Q: What does DD-r2SCAN give for a Hᵢ-Oᵢ pair in baddeleyite-type hafnium dioxide (M_tot = 1 μ_B at q = +2, M_tot = 0 μ_B at q = +1, metastable state at q = +2) (remark: the pair isn't bound at some charges; one charge is only metastable; such values missed their lab check)?
A: The reorganization energy in charge state +2, from the optimized geometry of charge state +1 is 0.72 eV, the SHR in charge state +2, from the geometry of charge state +1 is 21, the 1D effective phonon energy ħΩ, charge +2, +2/+1 CCD is 26 meV, the reorganization energy in charge state +1, from the optimized geometry of charge state +2 is 1.34 eV, the SHR in charge state +1, from the geometry of charge state +2 is 41 and the 1D effective phonon energy ħΩ, charge +1, +2/+1 CCD is 29 meV.